## Cu [Fm-3m], S hopping between interstitial positions, at the highest saddle for diffusion in three dimensions, S next to 6 Cu, host Cu displaced off the lattice sites
r²SCAN results
closest S-Cu contact: 2.02 Å
S offset from the closest perfect-lattice Cu position (a vacancy): 1.26 Å
jump length λ of the sulfur atom: 2.08 Å